| compound | symmetry | case | method | remark | result |
|---|---|---|---|---|---|
| gas-phase dissociation GaH2(OSiMe3) → GaH2 + OSiMe3 | - | - | CCSD(T)//ωB97X-D3(BJ) | not checked against measurements | BDE at 0 K 4.92 eV |
| monoclinic (P21/c) HfO2 with Ce on 6.25% of the cation sites, with the dopants filling adjacent cation planes in turn, normal to the polar phase's b axis | - | stress-free, Hf30Ce2O64 cell | HSE06 hybrid DFT | not checked against measurements | calculated electronic band gap (counting any defect levels) 4.19 eV |
| amorphous InGaZnO4 | - | Zn atom (with a share of the trapped electrons; neighbours O at 1.87 and 2.07 Å; H at 2.20 Å; nearest metal Ga at 2.32 Å; 1.87 Å from the defect) at an O vacancy holding one H (charge -1; as H on metal; the missing O was bonded to 1 Ga and 2 Zn; nearest metals Zn at 1.9 Å, Ga at 2.0 Å, Zn at 2.1 Å, Ga at 2.6 Å and Zn at 2.9 Å) | LAK on r2SCAN geometries | such values missed their lab check; a learned potential made the glass; metals trap two of the electrons, and in HSE06 such forms are almost never as stable as charge +1; includes a lasting rearrangement of the glass; the sign means little, as η is near 1 | ⁶⁷Zn quadrupole coupling constant (C_Q) -44.4 MHz; asymmetry η_Q of the quadrupole coupling tensor 0.98 |
| amorphous indium gallium oxide with an atomic In:Ga ratio of 3:1 | - | O atom (neighbours Ga at 1.91 Å (which has 5 O), In at 2.15 Å (5 O), In at 2.20 Å (5 O), In at 2.51 Å (6 O); 2.63 Å from the defect) at an O vacancy (charge +1; the missing O was bonded to 3 In and 1 Ga; nearest metals In at 2.1 Å, In at 2.1 Å, Ga at 2.4 Å, In at 2.6 Å and In at 3.6 Å) | LAK on r2SCAN geometries | a learned potential made the glass; it may ionize in a larger cell; this form is never the stable one in HSE06 | s-like net spin within the atom's PAW radius 0.005 electrons; p-projected spin density integrated over the atomic PAW sphere 0.043 electrons |
| CHCHC* on O-precovered Rh(211), 5.6 O nm⁻² | - | 1.07 nm² cell | rev-vdW-DF2 | the search may have missed a lower arrangement of the layer | sum of net atomic Bader charges over the adsorbate -0.33 e; Δφ on adsorption -0.38 eV; highest unscaled harmonic adsorbate frequency ω_max 3034 cm^-1 |
| adsorbed HfCl4 on a bare α-MoO3 (010) surface | - | coverage 0.77 per nm², intact | r2SCAN+rVV10 | - | surface deformation energy 0.08 eV; distortion energy of the adsorbate, E_dist,ads 0.22 eV; interaction energy of the strained adsorbate and surface in the distortion/interaction analysis -0.92 eV; nonlocal vdW term of the adsorption energy -0.39 eV; change in vibrational zero-point energy (ZPE) due to adsorption 0.02 eV; highest harmonic ν̃ of the adsorbate 384 cm^-1 |
| gas-phase negative ion formation via e⁻ + TaO2 → TaO⁻ + O | - | - | B2GP-PLYP-D3(BJ)//ωB97X-D3(BJ) | not checked against measurements; spin-contaminated | 0 K thermochemical limit for the reaction 6.19 eV |
| AlCl3 on Si(111) terminated by one F atom per surface Si atom | - | coverage 0.87 per nm², intact | HSE06-D3//r2SCAN+rVV10 | not checked against measurements; an idealized termination | energy of adsorption from half an isolated Al2Cl6 molecule 0.07 eV |
| Si–Si bond scission by H2F3⁻ in water for the silicon model cluster Si(SiH3)(OH)2–SiH3 | - | 3 further explicit waters, etchant at 1 mol/L, associative path | ωB97M-V/C-PCM//B3LYP-D4 | this method missed its lab check | Gibbs free energy barrier at 25 °C (largest rise from the reactants or any preceding minimum) 51.4 kJ/mol; log10 of the Eyring rate constant per bond (s⁻¹) at 25 °C and 1 M etchant 3.8 |
| gas-phase ion-pair formation e⁻ + PEt3 → PEt2⁻ + C2H5⁺ + e⁻ | - | - | PBE0-D3(BJ)//ωB97X-D3(BJ) | not checked against measurements | 0 K thermochemical limit for the reaction 10.39 eV |
| elementary step CH3C(CH3)NCH* → CH3C(CH3)NC* + H* at the Ni/Si-terminated (111) surface of NiSi | - | - | r2SCAN+rVV10//rev-vdW-DF2 | the same calculation in rev-vdW-DF2 missed its lab check | intrinsic activation energy of the surface step, from the adsorbed reactant 1.21 eV |
| zinc-blende AlP | F-43m | W on Al's site, charge +1, 2 unpaired electrons | PBEsol (partly with r2SCAN force constants) + T-matrix | not checked against measurements; the defect's scattering is probably a little low; a weak resonance can come from the cell's size; leaves out scattering by the defect's spin or reorientation | frequency of resonant phonon scattering 2.0 THz |
| t-phase HfO2 (P42/nmc) with 18.8% Nd (cation-site basis) and 4.69% compensating O vacancies (O-site basis) | - | stress-free, one quasi-random Hf26Nd6O61 cell | r2SCAN meta-GGA | the same calculation in r2SCAN+rVV10 missed its lab check; the tetragonal cell is distorted, and is tetragonal only on average; nearer to cubic than to tetragonal | mean static dielectric constant at fixed strain 28.4; smallest principal component of the clamped static dielectric tensor 25.3; middle principal static relative permittivity at fixed strain 27.2; highest principal static relative permittivity at constant strain 32.7 |
| the gas-phase reaction Ir(acac)3 + H2 → IrH(acac)2 + Hacac | - | acac: acetylacetonato | r2SCAN-D4//PBE0-D3(BJ) | not checked against measurements | reaction enthalpy ΔH_r at T = 298 K 86.2 kJ/mol |
| Mo(110) (clean surface) | - | reaction Hf(NMe2)4 → Hf(NMe2)3* + NMe2* (Hf(NMe2)4 = tetrakis(dimethylamido)hafnium) at a full inhibitor layer of butanal (bound by butanal → C4H7O* + ½ H2; 5.9 per nm²), less one molecule per cell,, 1.54 nm² cell, gas at 10 Pa | transition-state theory on r2SCAN+rVV10 | not checked against measurements; from a constrained structure, not a true saddle; with estimated vibrations | log10(A / s⁻¹) for the reaction from the adsorbed state at 250 °C 9.0; log10 k_fwd (k_fwd in s⁻¹, adsorbed reactant) at 250 °C -36.3 |
| HF adsorbed on the Al-terminated θ-CuAl2(001) surface | - | - | optB88-vdW//rev-vdW-DF2 | the same calculation in rev-vdW-DF2 missed its lab check; some starts fell apart, so it may be short-lived | adsorption energy E_ads (negative = bound) -0.20 eV |
| third transition state in the aqueous cleavage of the In-O bond of In(OH)2(H2O)-OIn(OH)2(H2O) (a cluster model of In2O3) by H2O2 (keeping its O-O bond) | - | 3 further explicit waters, etchant at 1 mol/L, a path on which the metal first binds the new group; at this point: In-O breaks | B3LYP-D4/C-PCM | - | In–O distance to the leaving group 2.988 Å; imaginary frequency (absolute value) 88 cm^-1 |
| W | Im-3m | hop of a single Sn impurity into an adjacent W vacancy, 2.74 Å jump with fractional vector 0.5, 0.5, 0.5 | RPBE + a wind-force scattering model | the same calculation in r2SCAN missed its lab check; its sign is often wrong in transition metals | K (= Z*_w·ρ, j ∥ jump direction, negative along the electron flow) 42 uOhm cm |
| rutile SnO2 | - | Ti replacing Sn (Ti_Sn), in its lowest form at each charge | HSEsol | not checked against measurements | charge-state transition level (+/0) referenced to the VBM 0.18 eV; pressure coefficient of the (+1/0) charge transition level with respect to the valence band edge -9 meV/GPa; pressure coefficient of the energy separation from the (+1/0) level up to the CBM 62 meV/GPa |
| β-Si3N4 | - | Fe interstitial (Fe_i), net spin 3 μB at charge -1 and 2 μB at charge -2, in a metastable form at charge -2 | DD-r2SCAN | such values missed their lab check | classical (Franck-Condon) emission energy for radiative electron capture at charge -1 0.46 eV; vertical optical ionization energy, electron to the conduction band, initial charge state -2 1.85 eV; vertical emission energy for radiative hole capture at charge state -2 5.10 eV; vertical photoionisation energy for hole release from charge state -1 6.49 eV |
| an extra Sb atom in fluorosilicate glass (SiOF) with 7% F | - | charge 0, mean over cells | HSE06 on r2SCAN geometries | not checked against measurements; the glass is a bond-switching model | energy barrier to migrate 10 Å from the most stable site 1.97 eV |
| substitutional Ti on the Ta site in amorphous Ta75Si25 | - | mean over sites | PBEsol on r2SCAN geometries | not checked against measurements; a learned potential made the glass | substitution energy with bulk Ti and bulk Ta as reference states -0.35 eV |
| gaseous Ru(allyl)Cl(CO)3⁺ | - | doublet, cation of: (allyl)tricarbonylchlororuthenium | ωB97X-D3(BJ) | - | vibrational zero-point energy 2.704 eV |
| wurtzite GaN | P63mc | vacancy of Ga next to interstitial H, net spin 1 μB at charge +1 and 2 μB at charge 0 | r2SCAN meta-GGA | the spin is unsure; may be a broken-symmetry spin state | total mass-weighted distortion ΔQ (+1/0) 1.31 amu^½ Å; max. atomic displacement, +1/0 0.09 Å |